DFT results

Q: What does optB88-vdW//r2SCAN+rVV10 give for (cyclopentadienyl)tris(dimethylamido)hafnium adsorbed on a full inhibitor layer of hexanethiol (bound by HexSH → C6H13S* + ½ H2; 5.7 per nm²), less one molecule per cell, on pristine Ru(0001) (in-plane cell area 1.57 nm²) (remark: not checked against measurements)?
A: The E_ads of the molecule (negative = bound) is -0.99 eV.

Q: What does ωB97M-V//r2SCAN+rVV10 give for tetrakis(dimethylamido)hafnium adsorbed on a full inhibitor layer of benzotriazole (bound by benzotriazole + OH* → C6H4N3* + H2O; 2.1 per nm²), less one molecule per cell, on amorphous SiO2 film surface with an areal OH density of 4.1/nm² (in-plane cell area 1.45 nm²) (remark: not checked against measurements; one patch of a glass that a learned potential made; the reference layer relaxed to a lower form; the slab has a lower form)?
A: The E_ads of the molecule (negative = bound) is -1.09 eV.

Q: What does optB88-vdW//r2SCAN+rVV10 give for bis(ethylbenzene)molybdenum adsorbed on a full inhibitor layer of acetylacetone (enol) (bound by Hacac → C5H7O2* + ½ H2; 2.7 per nm²) on pristine W(110) (in-plane cell area 1.48 nm²) (remark: not checked against measurements)?
A: The E_ads of the molecule (negative = bound) is -0.94 eV.